- SnGeTe2 (R3m), (0001) in-plane biaxial strain of -1%: PET-MAD-S 1.6 (machine-learned potential) ΔE vs. the undeformed cell 1.091 meV per atom, half-trace of the in-plane stress tensor (compression negative) -0.561 GPa
- MgSn2O5 (Cmcm): SCAN theoretical E_gap 2.47 eV
- Hf2CoNi2Si4 (Imm2), 3 GPa: PBE mean atomic volume 15.2 Å³/atom
- beta-SrSi2 (I41/amd): r2SCAN length of lattice vector a 4.447 Å, unit-cell parameter c 13.82 Å, ρ_calc 3.495 g/cm^3, average nearest-neighbor distance ⟨dNN⟩ 2.610 Å, minimum first-shell coordination distance d_min of Si 2.318 Å, maximum first-shell Si–neighbour separation r_max 2.497 Å; vs observed: a = 4.438, c = 13.83 Å (α-ThSi2 type, high-pressure high-temperature synthesised form, X-ray diffraction), density = 3.51 g/cm³ (α-ThSi2 type, high-pressure high-temperature synthesised form, X-ray diffraction)